Computed values

| compound | symmetry | system | functional | remark | result |
|---|---|---|---|---|---|
| CuNbO3 | R-3 | - | RPA@r²SCAN | - | ΔH$_f$ -2.00 eV per atom |
| Ca$_2$MgSe$_3$ | Immm, orthorhombic | substitutional arsenic impurity at the selenium site (site 2 of 2), 1 in 15 | HSE06 hybrid DFT | - | calculated largest E$_g$ near the Fermi energy 1.816 eV; calculated E$_{LUMO}$ − E$_{HOMO}$ 0.794 eV; total magnetic moment per cell 1 μB; largest single-site spin moment (m$_{max}$) 0.308 μB |
| CaIrP | - | (100) slab, about 8 Å thick (on the ordered crystal's own axes) | MS0 | - | vacuum work function 3.27 eV |
| Ba$_2$O$_{13}$Ti$_6$ | C2/m, monoclinic | substitutional lanthanum impurity at the titanium site (site 3 of 3), 1 in 12 | vdW-DF-cx | - | D(E) averaged from about 0.4 eV below to about 0.4 eV above E$_F$ 0.281 states/eV per atom |
| ordered MnP$_{0.5}$As$_{0.5}$(0 1 0) | Pmn2$_1$, orthorhombic | 10.6 Å film | DFT-LDA | doubtful: it includes the strain energy of another functional's geometry | E$_{surf}$ 2.40 J m⁻² |
| HfSi2C3 | Imm2 | (100) surface, 6.4 Å film | HSE06 hybrid DFT | - | electron affinity 3.06 eV |
| Hf$_3$Mg$_5$ | P4/mmm, tetragonal | - | HSEsol | - | calculated VBM–CBM gap 0.00 eV |
| MoTa(1 0 0) | C2/m, monoclinic | 15.9 Å film | HISS | doubtful: it includes the strain energy of another functional's geometry | E$_{surf}$ 3.37 J m⁻² |